First-principles data

HSE12 gives the (100) surface of BaMgY₂O₅ (Immm) (3.8 Å thick film) an electron affinity of 1.26 eV.

DFT-HSE06 predicts that the (100) surface of AgHg₂AlSe₄ (I4̄2m) (6.0 Å thick film) has an electron affinity of 3.85 eV.

DFT (LDA) predicts that Cl_Se in a sheet of TeSe₂ (substitution level 1/24) (remark: doubtful) has an electron affinity of 4.85 eV.

r2SCAN+D3(BJ) predicts that a 2D form of SnPt₂O₆ (C2/m) (number of layers: 2) has an electron affinity of 5.32 eV.

DFT-r2SCAN predicts that a (100) thin film of Tl₂HSBr (thickness ≈ 12 Å, indices referred to the ordered cell, Cs substituted for the outermost Tl) has an electron affinity of 1.92 eV.

DFT-HSE06 gives the (100) surface of Ba₄PBiO (I4mm) (5.1 Å thick film) an electron affinity of 1.22 eV.

DFT-HSE06 gives a (11-20) film of LiCrSe2 (about 7 Å thick ({110} on the underlying cubic axes), with Cu for the outermost Li) (remark: doubtful) an electron affinity of 4.77 eV.

r2SCAN+D3(BJ) gives a 2D form of tetragonal BiOCl (P4/nmm) (number of layers: 2) an electron affinity of 4.64 eV.